Ca2Sr6NiPd (space group Amm2) | optB86b-vdW | density of states within about 0.4 eV of the Fermi level: 0.713 states/eV per atom
BaNi2Si (space group P63/mmc), neutral Ni vacancy, 32-atom cell | TM | density of states within about 0.4 eV of the Fermi level: 0.713 states/eV per atom
NiTi (space group Pnma) | HSE | density of states within about 0.4 eV of the Fermi level: 0.483 states/eV per atom
TiWMo2Co12 (space group P-6m2) | LDA | density of states within about 0.4 eV of the Fermi level: 0.978 states/eV per atom
C14 HfMn2 (space group P6_3/mmc), Zr_Hf, 1 in 12 | GGA-PBEsol | density of states within about 0.4 eV of the Fermi level: 1.266 states/eV per atom | spin polarisation near the Fermi level: 10.90 % | net spin moment of the cell: 8.801 μB | largest spin moment on one atom: 0.708 μB
HfTiMoPd (space group P4mm) | GGA-PBEsol | density of states within about 0.4 eV of the Fermi level: 0.704 states/eV per atom
fluorite-type CoSi2 | mBEEF | density of states within about 0.4 eV of the Fermi level: 0.350 states/eV per atom
Nb4AuZnC2 (space group P-6m2) | MS-B86bl | density of states within about 0.4 eV of the Fermi level: 0.469 states/eV per atom
Mg4Au5Al (space group P4/mmm), neutral B interstitial, 40-atom cell | r²SCAN | density of states within about 0.4 eV of the Fermi level: 0.252 states/eV per atom
Cr2Ni9Sn (space group P4/mmm), V_Ni[0] (site 4 of 4), 48-atom cell | r²SCAN | density of states within about 0.4 eV of the Fermi level: 1.055 states/eV per atom | spin polarisation near the Fermi level: 54.19 % | net spin moment of the cell: 17.21 μB | largest spin moment on one atom: 2.825 μB
Ti2Co3Ni (space group R-3m) | HSEsol (remark: doubtful: the cells may be in different spin or electronic states, so their differences needn't come from the stated change) | density of states within about 0.4 eV of the Fermi level: 0.882 states/eV per atom
ZrTiVN4 (space group Cmc2_1) | SOGGA | density of states within about 0.4 eV of the Fermi level: 0.318 states/eV per atom
HfMn4In (space group F-43m), V_In[0], 24-atom cell | HSE | density of states within about 0.4 eV of the Fermi level: 0.385 states/eV per atom | spin polarisation near the Fermi level: -11.98 % | largest spin moment on one atom: 3.648 μB
Pd5Cu4 (space group I4/mmm), O_i[0], 27-atom cell | r2SCAN+D3(BJ)-ATM | density of states within about 0.4 eV of the Fermi level: 0.863 states/eV per atom
YRu6P4 (space group P-6m2), neutral P-on-Ru antisite (11-fold site), 33-atom cell | MS0 | density of states within about 0.4 eV of the Fermi level: 0.355 states/eV per atom
Ni4Te3SO4 (space group I4mm) | GGA-PBEsol | density of states within about 0.4 eV of the Fermi level: 0.649 states/eV per atom | spin polarisation near the Fermi level: -13.33 % | largest spin moment on one atom: 0.934 μB